Calculations on a surface Ir atom (bonded to H and 9 Ir; level with the adsorbate-free surface's top heavy atom; one of 2 alike) beside reacted SiH2(NHtBu)2 (split into C8H20N2Si (on Ir) and 2 × H (on Ir)) on clean Ir(111) (adsorbate coverage of 0.63 per nm²) with PBEsol ΔSCF on r²SCAN+rVV10 geometries (remark: its lab check passed, but had no case like this; other products may be lower) yield an Ir 4f7/2 BE (vs. E$_{F}$, one-point calibration to experiment) of 60.36 eV and an Ir 4f7/2 relative binding energy (substrate line set to zero) of -0.45 eV.